Calculated properties

A surface Ta atom (bonded to 5 N, and to C of the adsorbate; 0.6 Å below the adsorbate-free surface's top heavy atom) beside intact adsorbed CF3COOH on adsorbate-free cubic-phase TaN(100) with structural distortion (surface coverage 0.65 nm⁻²) was studied in PBEsol ΔSCF on r2SCAN+rVV10 geometries (remark: its lab check passed, but had no case like this; the thin slab distorts; the surface is metastable, as it has a lower form; the slab is probably too thin, so it may be 0.4 eV off; its calibration, in a metal, may not carry over), where its Ta 4f7/2 binding energy (referenced to the Fermi level, calibrated to one measured line) equals 23.37 eV.